Simulation summary

| Formula | Space group | System | Method | Remark | Formation energy relative to the most stable Zn site in the extreme Al-rich limit, where a native defect has zero formation energy [eV] | Formation energy relative to the most stable Zn site in the extreme Sc-rich limit, where a native defect has zero formation energy [eV] | Formation energy above that of the most favorable Zn site, for chemical potentials at the middle of their allowed range [eV] |
|---|---|---|---|---|---|---|---|
| scandium trialuminide (Al$_3$Sc) | No. 221 | substitutional Zn on the Sc site (ZnSc) | RPBE | not checked against measurements | 0.20 | 3.17 | 1.68 |